First-principles data

According to r²SCAN+D3(BJ), a two-dimensional (2D) nanosheet of monoclinic PbMn₂Br₆ in C2/m, #12 (2L) has a cleavage energy of 0.20 J/m².
According to HISS, tetragonal Y₂Sc₄Ge₃O₂ in I4/mmm, #139 has a density of states within about 0.4 eV of the Fermi level of 0.398 states/eV per atom.
According to PBEsol, V substituting for Pb in CaPbF6 in Fm-3m (1 in 4) (remark: doubtful: the moment doesn't fit the electron count, so bands are partly filled on this k-mesh) has a net spin moment of the cell of 0.896 μB and a largest spin moment on one atom of 0.844 μB.
At the PBEsol level, Nb at the La position (NbLa) in rhombohedral lanthanum aluminum oxide (substituted fraction x = 1/8) shows a net spin moment of the cell of 2 μB and a largest spin moment on one atom of 1.156 μB.
At the HSE06 level, the (1 1 0) face of orthorhombic KInSe in Cmcm, #63 (film 11.8 angstroms in thickness) shows a theoretical smallest direct gap of 0.501 eV.
According to EAM (force field), the (11-20) face of rhombohedral FePt₂Ni₂ in R3m, #160 (film 5.3 angstroms in thickness) has a surface energy of 2.51 J/m².
At the HSE12 level, the (0 1 0) face of orthorhombic Hf₃Ti₂C₂N₃ in Imm2, #44 (film 6.7 angstroms in thickness) (remark: doubtful: it includes the strain energy of another functional's geometry) shows a surface energy of 1.61 J/m².
At the HISS level, InGa4AsSb4 in Cm shows a theoretical smallest direct gap of 0.750 eV and a hole mass (harmonic mean over directions) of 0.099 m_e.
At the r²SCAN+SOC level, the (0 1 0) face of orthorhombic Pd₃Au₂Al in Cmmm, #65 (film 12.4 angstroms in thickness) (remark: doubtful: it includes the strain energy of another functional's geometry) shows a surface energy of 1.56 J/m².
According to WC, Nb substituting for In (site 1 of 2) in InSb-IV in Cmcm (1 in 12) (remark: doubtful: it includes the strain energy of another functional's geometry) has a substitution energy of 1.35 eV.
At the PBEsol+DMFT level, tetragonal MnAlSi in P4/nmm, #129 shows a largest lasting moment of a d shell in the paramagnet of 1.430 μB, a largest instantaneous moment of a d shell of 2.268 μB and a mass enhancement of the quasiparticles of 3.147.
According to HSE06, the (110) surface of CrIr2Zn in P4/mmm (7.7 Å film) has a theoretical band gap of 0.00 eV.